First-principles data

PBE0 run on Ga4InAlAs6 (Cm, No. 8) (remark: doubtful: it includes the strain energy of another functional's geometry) finished: energy of mixing from InGa2As3 and AlGa2As3 in the Imm2 structure = 2.709 meV/atom